## Zr2Pt3PdSi4 (P-4m2, #115), neutral Pd self-interstitial, supercell size: 40 atoms
MS1 results
D(E) averaged from about 0.4 eV below to about 0.4 eV above EF: 0.393 states/eV per atom